DFT results

| Compound | Space group | System | Method | VBM depth below vacuum [eV] |
|---|---|---|---|---|
| Ba2Se8Ti3(110) | C2/m, monoclinic | film thickness 6.6 Å | r2SCAN meta-GGA | 4.8 |
| ordered Rb0.2Na0.8I(010) | C2/m, monoclinic | film thickness 4.6 Å | DFT-LDA | 5.7 |
| VOF2 | Imm2 | sheet, 2 layers | r2SCAN+D3(BJ) | 7.3 |
| AsCa2I(11-20) | R-3m, rhombohedral | film thickness 8.7 Å | r2SCAN+rVV10 | 4.0 |
| Cl2I2MgRb2(100) | I4/mmm, tetragonal | film thickness 12.7 Å | HSE06 hybrid DFT | 6.0 |
| platinum(IV) selenide (PtSe2) | R-3m, rhombohedral | 2D form, 1 monolayer | v2-sregTM | 5.8 |
| MgPbSe2(100) | C2/m, monoclinic | film thickness 16.2 Å | r2SCAN+rVV10 | 4.5 |
| distrontium stannate (Sr2SnO4) | Cmce, orthorhombic | (110) face, film thickness 7.8 Å | r2SCAN+D3(BJ) | 5.1 |